Calculations on an oxygen vacancy defect in ZrO$_{2}$ glass (average over sites, Fermi level at the valence band maximum, referenced to the O$_{2}$ molecule) with DFT-HSE06 (remark: this method failed its lab check; a learned potential made the glass; the carrier often lies away from the defect) yield a formation energy of the defect with charge -2 of 15.15 eV.
Calculations on Al$_{27.4}$Ca$_{8}$B$_{6.7}$O$_{54.9}$N$_{2.9}$ glass with r2SCAN+rVV10 (remark: a learned potential made the glass) yield a minimum thermal conductivity at room temperature (Cahill-Pohl model) of 1.3 W m⁻¹ K⁻¹, a κ$_{min}$ (Cahill-Pohl, high-T limit) of 1.6 W m⁻¹ K⁻¹, a compressional wave velocity of 7.12 km s⁻¹ and a shear wave speed of 3.81 km s⁻¹.